1. Eu₃GaO in Imma, No. 74: r2SCAN E_f -1.47 eV/atom
2. Sc₂NCl in P6₃/mmc, No. 194: r2SCAN E_f -1.87 eV/atom
3. La₂SnO in P4/nmm, No. 129: r2SCAN E_f -2.08 eV/atom
4. Ni₁₈ZnGa₁₁Al₆ in Pm, No. 6: r2SCAN E_f -0.47 eV/atom
5. CsAg₂Te₂ in I4/mmm, No. 139: r2SCAN E_f -0.51 eV/atom
6. Pd₇Bi₈ in P3̄m1, No. 164: r2SCAN+rVV10 E_f -0.27 eV/atom
7. CoOsP in Pnma: r2SCAN E_f -0.13 eV/atom
8. SrAg₂SiS₄ in I4̄2m, No. 121: r2SCAN+rVV10 E_f -1.02 eV/atom
9. V₂P₄S₁₃ in P1̄, No. 2: r2SCAN+rVV10 E_f -0.52 eV/atom
10. Ti₄CuO₂ in Cmcm, No. 63: r2SCAN E_f -1.66 eV/atom
11. CoRh₂Zn in P4/mmm, No. 123: r2SCAN E_f -0.22 eV/atom
12. ordered In₀.₉₃₇₅Ga₀.₀₆₂₅N in P4̄2m, No. 111: r2SCAN+rVV10 E_f -0.16 eV/atom
13. In31TcO32 in P4mm: r2SCAN E_f -1.51 eV/atom
14. Y2O3 in R-3c: r2SCAN E_f -3.82 eV/atom; vs measured: Y2O3 (Ia-3): formation enthalpy -440 kcal/mol (298 K)
15. Co₅Ni₃Pt₇ in Cmmm, No. 65: r2SCAN E_f -0.12 eV/atom
16. ZnSi2N2 in Pbca: r2SCAN E_f -0.56 eV/atom
17. LiReO4 in P-1: r2SCAN E_f -1.99 eV/atom; vs measured: LiReO4 (phase not stated): formation enthalpy -253.4 kcal/mol (298 K)
18. (COS)₃(CO₂)₁₄ in P1, No. 1: r2SCAN+rVV10 E_f -1.22 eV/atom
19. La₂PF₂ in P3̄m1, No. 164: r2SCAN E_f -3.13 eV/atom
20. In₁₂Ga₁₁Si₂P₂₃ in P3m1, No. 156: r2SCANh E_f -0.38 eV/atom
21. ErPt₃Ga₂ in P6₃/mmc, No. 194: r2SCAN E_f -1.05 eV/atom
22. V₄O₉ in C2/c, No. 15: r2SCAN+U E_f -2.37 eV/atom
23. Mg₂PtTi₂O₈ in C2/m, No. 12: HSE06 E_f -2.46 eV/atom
24. OsSbP in Pmn2₁, No. 31: r2SCAN E_f -0.27 eV/atom